Calculated properties

Task: estimate the the study of adsorption in HSE06 (starting from r²SCAN's structures) result for a (001)-oriented surface of tetragonal Si3C4 in P42/mnm (slab: large).
Answer: HSE06-calculated hydrogen adsorption energy ΔE_H -0.69 eV

Q: What does the study of adsorption in HSE06 (starting from r²SCAN's structures) give for a (010)-oriented surface of orthorhombic Zr3Bi in Cmcm?
A: The HSE06-calculated hydrogen adsorption energy ΔE_H is -0.25 eV.

Task: estimate the the study of adsorption in HSE06 (starting from r²SCAN's structures) result for a (11-21)-oriented surface of hexagonal CuAg5 in P-62m (remark: on one of two sides that nearly tie).
Answer: HSE06-calculated hydrogen adsorption energy ΔE_H 0.03 eV and ΔE_ads(H) − ΔE_ads(CO) (HSE06) 0.62 eV

Task: estimate the the study of adsorption in HSE06 (starting from r²SCAN's structures) result for the (10-12) surface of Mg2CdO3 in P-3m1 (remark: at this coverage).
Answer: HSE06-calculated hydrogen adsorption energy ΔE_H 0.36 eV

Q: What does the study of adsorption in HSE06 (starting from r²SCAN's structures) give for a (201)-oriented surface of orthorhombic ScNb3C4 in Cmmm?
A: The HSE06-calculated hydrogen adsorption energy ΔE_H is -0.39 eV.

Q: What does the study of adsorption in HSE06 (starting from r²SCAN's structures) give for a (0001)-oriented surface of trigonal AgHf8C4Br8 in P-3m1?
A: The HSE06-calculated hydrogen adsorption energy ΔE_H is -0.50 eV, the OH adsorption energy (HSE06) is 0.06 eV and the ΔE_ads(H) − ΔE_ads(OH) (HSE06) is -0.56 eV.